First-principles data

| Formula | Case | Theory | Remark | Result |
|---|---|---|---|---|
| am-InGaZnO₄ | O atom (bonded to 1 In, 1 Ga and 2 Zn; 2.98 Å from the defect) at an O vacancy holding one H (charge +1; as H on metal; the missing O was bonded to 1 In and 3 Zn; nearest metals Zn at 1.8 Å, Zn at 2.0 Å, In at 2.2 Å, Zn at 2.6 Å and Ga at 3.3 Å) | HSE06 on r2SCAN geometries | such values missed their lab check; a learned potential made the glass | nuclear quadrupole coupling constant C_Q of ¹⁷O 3.57 MHz |
| amorphous multicomponent oxide with In, Ga and Zn cations in a mole ratio of 2:1:1 | O atom (bonded to 1 In, 1 Ga and 2 Zn at 1.87 to 2.17 Å), quenched sample no. 1, free of defects | HSE06 on r2SCAN geometries | such values missed their lab check; a learned potential made the glass | nuclear quadrupole coupling constant C_Q of ¹⁷O 3.32 MHz |
| amorphous In-Zn oxide (In:Zn = 1:1) | O atom (bonded to 1 In and 3 Zn at 1.91 to 2.21 Å), defect-free, quenched sample 4 | HSE06 on r2SCAN geometries | such values missed their lab check; a learned potential made the glass | nuclear quadrupole coupling constant C_Q of ¹⁷O 2.35 MHz |
| amorphous multicomponent oxide with In, Ga and Zn cations in a mole ratio of 2:1:3 | O atom (bonded to 2 In and 1 Ga; 2.96 Å from the defect) at an O vacancy holding one H (charge +1; as H on metal; the missing O was bonded to 2 In, 1 Ga and 1 Zn; nearest metals In at 2.1 Å, In at 2.3 Å, Ga at 2.3 Å, Zn at 3.0 Å and Zn at 3.4 Å) | HSE06 on r2SCAN geometries | such values missed their lab check; a learned potential made the glass | nuclear quadrupole coupling constant C_Q of ¹⁷O -5.28 MHz |
| amorphous multicomponent oxide with In, Ga and Zn cations in a mole ratio of 1:2:1 | O atom (bonded to 2 In and 1 Ga; 3.49 Å from the defect) at interstitial H (charge -1; as a hydroxyl; nearest metals In at 2.6 Å, Ga at 2.6 Å, In at 2.6 Å, Ga at 2.9 Å and Ga at 3.3 Å) | r2SCAN | such values missed their lab check; a learned potential made the glass; metals trap two of the electrons, and in HSE06 such forms are almost never as stable as charge +1; includes a lasting rearrangement of the glass | nuclear quadrupole coupling constant C_Q of ¹⁷O 4.59 MHz; quadrupolar asymmetry parameter ηQ 0.41 |
| amorphous multicomponent oxide with In, Ga and Zn cations in a mole ratio of 5:1:6 | O atom (neighbours Zn at 1.92 Å (which has 4 O), Zn at 1.99 Å (3 O), Zn at 2.09 Å (4 O); H at 2.29 Å; 1.69 Å from the defect) at an O vacancy holding one H (charge -1; as H on metal; the missing O was bonded to 1 In, 1 Ga and 2 Zn; nearest metals Zn at 1.9 Å, Ga at 1.9 Å, In at 2.2 Å, Zn at 2.3 Å and Zn at 3.4 Å) | LAK on r2SCAN geometries | such values missed their lab check; a learned potential made the glass; it may ionize in a larger cell; metals trap two of the electrons, and in HSE06 such forms are almost never as stable as charge +1 | nuclear quadrupole coupling constant C_Q of ¹⁷O -4.87 MHz; quadrupolar asymmetry parameter ηQ 0.69 |
| amorphous multicomponent oxide with In, Ga and Zn cations in a mole ratio of 1:1:2 | O atom (bonded to 1 Ga and 3 Zn; 2.87 Å from the defect) at an O vacancy holding one H (charge +1; as H on metal; the missing O was bonded to 1 In and 2 Zn; nearest metals Zn at 1.8 Å, Zn at 1.9 Å, In at 2.8 Å, Zn at 2.8 Å and Zn at 3.3 Å) | r2SCAN | such values missed their lab check; a learned potential made the glass | nuclear quadrupole coupling constant C_Q of ¹⁷O -2.47 MHz; quadrupolar asymmetry parameter ηQ 0.70 |
| amorphous multicomponent oxide with In, Ga and Zn cations in a mole ratio of 4:1:1 | O atom (bonded to 3 In and 1 Ga; 2.63 Å from the defect) at interstitial H (charge -1; as a hydroxyl; nearest metals Zn at 2.3 Å, In at 2.5 Å, In at 2.6 Å, In at 2.6 Å and In at 2.8 Å) | LAK on r2SCAN geometries | such values missed their lab check; a learned potential made the glass; it may ionize in a larger cell; metals trap two of the electrons, and in HSE06 such forms are almost never as stable as charge +1 | nuclear quadrupole coupling constant C_Q of ¹⁷O 2.58 MHz |
| amorphous multicomponent oxide with In, Ga and Zn cations in a mole ratio of 3:1:1 | O atom (bonded to 2 In and 2 Ga; 3.82 Å from the defect) at interstitial H (charge +1; as a hydroxyl; nearest metals Zn at 2.4 Å, Zn at 2.4 Å, In at 2.6 Å, Zn at 2.8 Å and Zn at 2.9 Å) | HSE06 on r2SCAN geometries | such values missed their lab check; a learned potential made the glass | nuclear quadrupole coupling constant C_Q of ¹⁷O 3.82 MHz |
| amorphous Ga2O3 | O atom (bonded to 3 Ga; 3.11 Å from the defect) at an O vacancy (charge +2; the missing O was bonded to 3 Ga; nearest metals Ga at 2.1 Å, Ga at 2.4 Å, Ga at 3.0 Å, Ga at 3.2 Å and Ga at 3.5 Å) | HSE06 on r2SCAN geometries | such values missed their lab check; a learned potential made the glass; the structure isn't a minimum in HSE06; includes a lasting rearrangement of the glass | nuclear quadrupole coupling constant C_Q of ¹⁷O 6.01 MHz |
| amorphous multicomponent oxide with In, Ga and Zn cations in a mole ratio of 1:3:2 | O atom (bonded to 2 Ga and 1 Zn at 1.92 to 2.00 Å), quenched sample no. 2, free of defects | HSE06 on r2SCAN geometries | such values missed their lab check; a learned potential made the glass | nuclear quadrupole coupling constant C_Q of ¹⁷O 3.93 MHz |
| a-InZnO (In:Zn = 1:2) | O atom (bonded to 3 In and 1 Zn; 2.65 Å from the defect) at an O vacancy holding one H (charge -1; as H on metal; the missing O was bonded to 2 In and 2 Zn; nearest metals Zn at 1.9 Å, Zn at 2.0 Å, In at 2.2 Å, In at 2.4 Å and Zn at 3.3 Å) | LAK on r2SCAN geometries | such values missed their lab check; a learned potential made the glass; it may ionize in a larger cell; metals trap two of the electrons, and in HSE06 such forms are almost never as stable as charge +1 | nuclear quadrupole coupling constant C_Q of ¹⁷O 3.07 MHz |
| a-GaZnO (Ga:Zn = 1:1) | O atom (bonded to 2 Ga and 1 Zn; 2.28 Å from the defect) at interstitial H (charge +1; as a hydroxyl; nearest metals Ga at 2.4 Å, Ga at 2.4 Å, Ga at 2.9 Å, Ga at 3.1 Å and Ga at 3.7 Å) | LAK on r2SCAN geometries | such values missed their lab check; a learned potential made the glass | nuclear quadrupole coupling constant C_Q of ¹⁷O 3.95 MHz |
| amorphous In2O3 | O atom (neighbours In at 2.05 Å (which has 4 O), In at 2.14 Å (4 O), In at 2.24 Å (6 O), In at 2.51 Å (6 O); 1.92 Å from the defect) at an O vacancy holding one H (charge -1; as H on metal; the missing O was bonded to 3 In; nearest metals In at 1.8 Å, In at 1.9 Å, In at 2.2 Å, In at 3.5 Å and In at 3.5 Å) | HSE06 on r2SCAN geometries | such values missed their lab check; a learned potential made the glass; it may ionize in a larger cell; metals trap two of the electrons, and in HSE06 such forms are almost never as stable as charge +1 | nuclear quadrupole coupling constant C_Q of ¹⁷O 4.01 MHz; quadrupolar asymmetry parameter ηQ 0.39 |
| amorphous multicomponent oxide with In, Ga and Zn cations in a mole ratio of 3:2:1 | O atom (of a hydroxyl; neighbours Ga at 1.90 Å (which has 4 O), In at 2.21 Å (6 O); H at 0.976 Å; 0.98 Å from the defect) at interstitial H (charge +1; as a hydroxyl; nearest metals Ga at 2.4 Å, Ga at 2.7 Å, In at 2.8 Å, Ga at 3.1 Å and Ga at 3.4 Å) | HSE06 on r2SCAN geometries | such values missed their lab check; a learned potential made the glass | nuclear quadrupole coupling constant C_Q of ¹⁷O 7.24 MHz; quadrupolar asymmetry parameter ηQ 0.68 |
| amorphous multicomponent oxide with In, Ga and Zn cations in a mole ratio of 1:1:4 | O atom (bonded to 4 Zn; 3.76 Å from the defect) at interstitial H (charge +1; as a hydroxyl; nearest metals Zn at 2.5 Å, Zn at 2.5 Å, Zn at 2.6 Å, Zn at 2.7 Å and Ga at 3.2 Å) | HSE06 on r2SCAN geometries | such values missed their lab check; a learned potential made the glass | nuclear quadrupole coupling constant C_Q of ¹⁷O 2.08 MHz |
| amorphous multicomponent oxide with In, Ga and Zn cations in a mole ratio of 4:2:3 | O atom (neighbours Ga at 1.80 Å (which has 4 O), In at 2.04 Å (5 O), In at 2.29 Å (6 O); 2.56 Å from the defect) at an O vacancy holding one H (charge -1; as H on metal; the missing O was bonded to 3 In; nearest metals In at 1.7 Å, In at 2.1 Å, In at 2.3 Å, Ga at 3.0 Å and Zn at 3.1 Å) | HSE06 on r2SCAN geometries | such values missed their lab check; a learned potential made the glass; it may ionize in a larger cell; metals trap two of the electrons, and in HSE06 such forms are almost never as stable as charge +1 | nuclear quadrupole coupling constant C_Q of ¹⁷O 5.80 MHz; quadrupolar asymmetry parameter ηQ 0.33 |
| amorphous multicomponent oxide with In, Ga and Zn cations in a mole ratio of 5:1:3 | O atom (bonded to 2 In, 1 Ga and 1 Zn at 1.92 to 2.28 Å), quenched sample no. 1, free of defects | r2SCAN | such values missed their lab check; a learned potential made the glass | nuclear quadrupole coupling constant C_Q of ¹⁷O -1.82 MHz; quadrupolar asymmetry parameter ηQ 0.45 |
| amorphous In-Ga-Zn oxide (In:Ga:Zn = 3:1:2) | O atom (bonded to 2 In and 2 Zn; 3.49 Å from the defect) at an O vacancy (charge 0; the missing O was bonded to 1 In, 2 Ga and 1 Zn; nearest metals In at 1.7 Å, Ga at 2.0 Å, Zn at 2.1 Å, Ga at 2.2 Å and In at 3.7 Å) | HSE06 on r2SCAN geometries | such values missed their lab check; a learned potential made the glass; it may ionize in a larger cell | nuclear quadrupole coupling constant C_Q of ¹⁷O -1.85 MHz |
| a-InGaO (In:Ga = 3:1) | O atom (bonded to 4 In at 2.29 to 2.33 Å), quenched sample no. 4, free of defects | r2SCAN with semicore states | such values missed their lab check; a learned potential made the glass; the sign means little, as η is near 1 | nuclear quadrupole coupling constant C_Q of ¹⁷O 2.60 MHz |
| amorphous In-Ga-Zn oxide (In:Ga:Zn = 1:3:6) | O atom (bonded to 1 Ga and 2 Zn; to 2 Ga and 2 Zn without the defect; 3.97 Å from the defect) at an O vacancy (charge +2; the missing O was bonded to 1 Ga and 3 Zn; nearest metals Zn at 2.1 Å, Zn at 2.4 Å, Ga at 2.5 Å, Ga at 2.9 Å and Zn at 3.2 Å) | LAK on r2SCAN geometries | such values missed their lab check; a learned potential made the glass; the structure isn't a minimum in HSE06; includes a lasting rearrangement of the glass | nuclear quadrupole coupling constant C_Q of ¹⁷O 3.89 MHz |
| amorphous In-Zn oxide (In:Zn = 1:5) | O atom (bonded to 2 In and 2 Zn; 3.01 Å from the defect) at an O vacancy (charge +2; the missing O was bonded to 4 Zn; nearest metals Zn at 1.9 Å, Zn at 2.3 Å, Zn at 2.3 Å, Zn at 2.6 Å and Zn at 3.1 Å) | r2SCAN | such values missed their lab check; a learned potential made the glass | nuclear quadrupole coupling constant C_Q of ¹⁷O 2.29 MHz; quadrupolar asymmetry parameter ηQ 0.85 |
| amorphous multicomponent oxide with In, Ga and Zn cations in a mole ratio of 2:2:1 | O atom (bonded to 2 Ga and 1 Zn at 1.83 to 1.90 Å), quenched sample no. 5, free of defects | r2SCAN with semicore states | such values missed their lab check; a learned potential made the glass | nuclear quadrupole coupling constant C_Q of ¹⁷O 5.83 MHz |